When an O atom (bonded to 2 In and 1 Ga; 3.63 Å from the defect) at an O vacancy holding two H (charge 0; as two H on metals; the missing O was bonded to 2 In and 2 Ga; nearest metals Ga at 1.8 Å, In at 2.1 Å, Ga at 2.4 Å, In at 2.5 Å and In at 3.6 Å) in amorphous InGaZnO4 cooled from the melt at 270 K/ps is calculated with r2SCAN (remark: not checked against measurements; a learned potential made the glass; with the core hole its sign may differ), the initial-state contribution to the O 1s binding energy shift from the average over O atoms in the defect-free film is -0.05 eV and the initial-state O 1s core-level binding energy shift relative to the same atom in the defect-free structure is 0.05 eV.
When an O atom (bonded to 3 In; 2.88 Å from the defect) at interstitial H (charge +1; as a hydroxyl; nearest metals In at 2.4 Å, In at 2.7 Å, In at 2.8 Å, In at 2.9 Å and In at 3.3 Å) in amorphous ternary oxide containing indium and zinc in a mole ratio of 2 to 1 is calculated with r2SCAN (remark: not checked against measurements; a learned potential made the glass; without the cell's charged background, about 0.2 eV higher per unit of positive charge; with the core hole its sign may differ), the initial-state contribution to the O 1s binding energy shift from the average over O atoms in the defect-free film is 0.03 eV and the initial-state O 1s core-level binding energy shift relative to the same atom in the defect-free structure is 0.22 eV.
We ran r2SCAN on an O atom (bonded to 3 In and 1 Zn; 2.72 Å from the defect) at an O vacancy holding one H (charge -1; as H on metal; the missing O was bonded to 4 In; nearest metals In at 1.9 Å, In at 2.2 Å, In at 2.3 Å, In at 2.7 Å and Zn at 2.9 Å) in amorphous ternary oxide containing indium and zinc in a mole ratio of 1 to 2 (remark: not checked against measurements; a learned potential made the glass; it may ionize in a larger cell; metals trap two of the electrons, and in HSE06 such forms are almost never as stable as charge +1; without the cell's charged background, about 0.2 eV higher per unit of positive charge; with the core hole its sign may differ) and found that its initial-state contribution to the O 1s binding energy shift from the average over O atoms in the defect-free film is 0.09 eV and its initial-state O 1s core-level binding energy shift relative to the same atom in the defect-free structure is -0.10 eV.
We ran r2SCAN on an O atom (bonded to 2 In and 1 Ga; 2.71 Å from the defect) at an O vacancy (charge +2; the missing O was bonded to 2 In, 1 Ga and 1 Zn; nearest metals Zn at 2.0 Å, In at 2.2 Å, Ga at 2.3 Å, In at 2.6 Å and Zn at 3.1 Å) in amorphous In-Ga-Zn-O (In:Ga:Zn = 4:2:3) (remark: not checked against measurements; a learned potential made the glass; without the cell's charged background, about 0.2 eV higher per unit of positive charge; with the core hole its sign may differ) and found that its initial-state contribution to the O 1s binding energy shift from the average over O atoms in the defect-free film is 0.14 eV and its initial-state O 1s core-level binding energy shift relative to the same atom in the defect-free structure is 0.23 eV.
When an O atom (bonded to 3 In and 1 Ga; 3.51 Å from the defect) at interstitial H (charge -1; as a hydroxyl; nearest metals Ga at 2.5 Å, Ga at 2.6 Å, In at 2.8 Å, Ga at 3.1 Å and Ga at 3.1 Å) in amorphous In-Ga-Zn oxide (In:Ga:Zn = 2:1:1) is calculated with r2SCAN (remark: not checked against measurements; a learned potential made the glass; it may ionize in a larger cell; metals trap two of the electrons, and in HSE06 such forms are almost never as stable as charge +1; includes a lasting rearrangement of the glass; without the cell's charged background, about 0.2 eV higher per unit of positive charge; with the core hole its sign may differ), the initial-state contribution to the O 1s binding energy shift from the average over O atoms in the defect-free film is 0.19 eV and the initial-state O 1s core-level binding energy shift relative to the same atom in the defect-free structure is -0.27 eV.
When an O atom (bonded to 4 Zn; 2.60 Å from the defect) at an O vacancy holding two H (charge 0; as two H on metals; the missing O was bonded to 3 In and 1 Zn; nearest metals Zn at 1.9 Å, In at 2.1 Å, In at 2.2 Å, In at 2.7 Å and Zn at 3.2 Å) in amorphous ternary oxide containing indium and zinc in a mole ratio of 1 to 1 is calculated with r2SCAN (remark: not checked against measurements; a learned potential made the glass; with the core hole its sign may differ), the initial-state contribution to the O 1s binding energy shift from the average over O atoms in the defect-free film is -0.18 eV and the initial-state O 1s core-level binding energy shift relative to the same atom in the defect-free structure is 0.06 eV.
When an O atom (bonded to 2 Ga and 2 Zn; 2.75 Å from the defect) at an O vacancy holding one H (charge -1; as H on metal; the missing O was bonded to 2 Ga and 1 Zn; nearest metals Ga at 1.8 Å, Zn at 1.9 Å, Ga at 2.7 Å, Ga at 3.1 Å and Ga at 3.4 Å) in amorphous In-Ga-Zn-O (In:Ga:Zn = 1:1:4) is calculated with r2SCAN (remark: not checked against measurements; a learned potential made the glass; it may ionize in a larger cell; metals trap two of the electrons, and in HSE06 such forms are almost never as stable as charge +1; without the cell's charged background, about 0.2 eV higher per unit of positive charge; with the core hole its sign may differ), the initial-state contribution to the O 1s binding energy shift from the average over O atoms in the defect-free film is 0.41 eV and the initial-state O 1s core-level binding energy shift relative to the same atom in the defect-free structure is -0.04 eV.
When an O atom (bonded to 1 In and 3 Zn; 3.56 Å from the defect) at interstitial H (charge -1; as a hydroxyl; nearest metals Ga at 2.4 Å, Zn at 2.5 Å, In at 3.1 Å, Ga at 3.4 Å and Zn at 3.7 Å) in amorphous In-Ga-Zn-O (In:Ga:Zn = 1:3:2) is calculated with r2SCAN (remark: not checked against measurements; a learned potential made the glass; it may ionize in a larger cell; metals trap two of the electrons, and in HSE06 such forms are almost never as stable as charge +1; without the cell's charged background, about 0.2 eV higher per unit of positive charge; with the core hole its sign may differ), the initial-state contribution to the O 1s binding energy shift from the average over O atoms in the defect-free film is -0.21 eV and the initial-state O 1s core-level binding energy shift relative to the same atom in the defect-free structure is 0.02 eV.
When an O atom (bonded to 2 In and 1 Ga; 3.42 Å from the defect) at interstitial H (charge -1; as a hydroxyl; nearest metals In at 2.6 Å, In at 2.7 Å, Ga at 2.8 Å, In at 2.8 Å and In at 3.0 Å) in amorphous In-Ga oxide (In:Ga = 1:1) is calculated with r2SCAN (remark: not checked against measurements; a learned potential made the glass; the structure isn't a minimum in HSE06; metals trap two of the electrons, and in HSE06 such forms are almost never as stable as charge +1; includes a lasting rearrangement of the glass; without the cell's charged background, about 0.2 eV higher per unit of positive charge; with the core hole its sign may differ), the initial-state contribution to the O 1s binding energy shift from the average over O atoms in the defect-free film is 0.00 eV and the initial-state O 1s core-level binding energy shift relative to the same atom in the defect-free structure is 0.16 eV.
When an O atom (bonded to 2 In and 1 Ga; 1.52 Å from the defect) at interstitial H (charge +1; as a hydroxyl; nearest metals Ga at 2.3 Å, Ga at 2.3 Å, Zn at 2.7 Å, In at 2.8 Å and Zn at 3.0 Å) in amorphous In-Ga-Zn-O (In:Ga:Zn = 2:1:2) is calculated with r2SCAN (remark: not checked against measurements; a learned potential made the glass; without the cell's charged background, about 0.2 eV higher per unit of positive charge; with the core hole its sign may differ), the initial-state contribution to the O 1s binding energy shift from the average over O atoms in the defect-free film is 0.17 eV and the initial-state O 1s core-level binding energy shift relative to the same atom in the defect-free structure is 0.68 eV.
When an O atom (bonded to 2 In and 1 Ga; 3.67 Å from the defect) at interstitial H (charge +1; as a hydroxyl; nearest metals In at 2.5 Å, In at 2.7 Å, In at 2.7 Å, In at 2.9 Å and In at 3.0 Å) in amorphous ternary oxide containing indium and gallium in a mole ratio of 3 to 1 is calculated with r2SCAN (remark: not checked against measurements; a learned potential made the glass; includes a lasting rearrangement of the glass; without the cell's charged background, about 0.2 eV higher per unit of positive charge; with the core hole its sign may differ), the initial-state contribution to the O 1s binding energy shift from the average over O atoms in the defect-free film is 0.07 eV and the initial-state O 1s core-level binding energy shift relative to the same atom in the defect-free structure is 0.18 eV.
We ran r2SCAN on an O atom (bonded to 3 In and 1 Zn; 3.62 Å from the defect) at interstitial H (charge +1; as a hydroxyl; nearest metals Zn at 2.4 Å, In at 2.7 Å, In at 2.9 Å, In at 2.9 Å and In at 2.9 Å) in amorphous In-Ga-Zn oxide (In:Ga:Zn = 5:1:3) (remark: not checked against measurements; a learned potential made the glass; includes a lasting rearrangement of the glass; without the cell's charged background, about 0.2 eV higher per unit of positive charge; with the core hole its sign may differ) and found that its initial-state contribution to the O 1s binding energy shift from the average over O atoms in the defect-free film is 0.02 eV and its initial-state O 1s core-level binding energy shift relative to the same atom in the defect-free structure is -0.09 eV.
We ran r2SCAN on an O atom (bonded to 4 In; 2.75 Å from the defect) at an O vacancy holding one H (charge +1; as H on metal; the missing O was bonded to 3 In and 1 Zn; nearest metals Zn at 1.9 Å, In at 2.1 Å, In at 2.2 Å, In at 2.4 Å and In at 3.6 Å) in amorphous In-Ga-Zn-O (In:Ga:Zn = 4:1:1) (remark: not checked against measurements; a learned potential made the glass; without the cell's charged background, about 0.2 eV higher per unit of positive charge; with the core hole its sign may differ) and found that its initial-state contribution to the O 1s binding energy shift from the average over O atoms in the defect-free film is -0.28 eV and its initial-state O 1s core-level binding energy shift relative to the same atom in the defect-free structure is 0.04 eV.
When an O atom (bonded to 2 Ga and 1 Zn; 2.63 Å from the defect) at an O vacancy holding one H (charge -1; as H on metal; the missing O was bonded to 3 Ga; nearest metals Ga at 1.6 Å, Ga at 1.8 Å, Ga at 2.1 Å, Ga at 3.4 Å and Ga at 3.4 Å) in amorphous ternary oxide containing gallium and zinc in a mole ratio of 5 to 1 is calculated with r2SCAN (remark: not checked against measurements; a learned potential made the glass; metals trap two of the electrons, and in HSE06 such forms are almost never as stable as charge +1; without the cell's charged background, about 0.2 eV higher per unit of positive charge; with the core hole its sign may differ), the initial-state contribution to the O 1s binding energy shift from the average over O atoms in the defect-free film is -1.04 eV and the initial-state O 1s core-level binding energy shift relative to the same atom in the defect-free structure is -0.07 eV.
When an O atom (bonded to 2 In and 1 Ga; 2.90 Å from the defect) at interstitial H (charge -1; as H on metal; nearest metals Ga at 1.5 Å, Ga at 2.5 Å, In at 2.6 Å, In at 3.0 Å and In at 3.1 Å) in amorphous In-Ga-Zn oxide (In:Ga:Zn = 2:2:1) is calculated with r2SCAN (remark: not checked against measurements; a learned potential made the glass; usually not the lowest form at this charge; includes a lasting rearrangement of the glass; without the cell's charged background, about 0.2 eV higher per unit of positive charge; with the core hole its sign may differ), the initial-state contribution to the O 1s binding energy shift from the average over O atoms in the defect-free film is 0.32 eV and the initial-state O 1s core-level binding energy shift relative to the same atom in the defect-free structure is -0.08 eV.
When an O atom (of a hydroxyl; neighbours In at 2.14 Å (which has 6 O), In at 2.19 Å (6 O); H at 0.979 Å; 0.98 Å from the defect) at interstitial H (charge -1; as a hydroxyl; nearest metals Zn at 2.2 Å, In at 2.4 Å, In at 2.6 Å, In at 2.7 Å and Ga at 3.0 Å) in amorphous In-Ga-Zn-O (In:Ga:Zn = 3:1:2) is calculated with r2SCAN (remark: not checked against measurements; a learned potential made the glass; metals trap two of the electrons, and in HSE06 such forms are almost never as stable as charge +1; without the cell's charged background, about 0.2 eV higher per unit of positive charge; with the core hole its sign may differ), the initial-state contribution to the O 1s binding energy shift from the average over O atoms in the defect-free film is 0.13 eV and the initial-state O 1s core-level binding energy shift relative to the same atom in the defect-free structure is 0.01 eV.
When an O atom (bonded to 2 In and 1 Zn; 3.92 Å from the defect) at an O vacancy (charge +2; the missing O was bonded to 1 In and 3 Zn; nearest metals Zn at 1.7 Å, In at 2.0 Å, Zn at 2.6 Å, Zn at 3.1 Å and Zn at 3.2 Å) in amorphous In-Zn oxide (In:Zn = 1:3) is calculated with r2SCAN (remark: not checked against measurements; a learned potential made the glass; without the cell's charged background, about 0.2 eV higher per unit of positive charge; with the core hole its sign may differ), the initial-state contribution to the O 1s binding energy shift from the average over O atoms in the defect-free film is -0.30 eV and the initial-state O 1s core-level binding energy shift relative to the same atom in the defect-free structure is 0.01 eV.